Simulation summary

Compound & Symmetry & Case & Method & Remark & Binding energy (positive if they attract) [eV] \\
\hline
molybdenum (Mo) & Im-3m & pair of substitutional magnesium (replacing molybdenum) and interstitial oxygen atoms, 108-site cell, d$_{pair}$ = 2.20 Å, 4 host neighbors in common, CN(O–Mo) = 5 & RPBE on rescaled r²SCAN geometries & not checked against measurements; the interaction reaches far, so further shells and periodic images may matter & 0.739 \\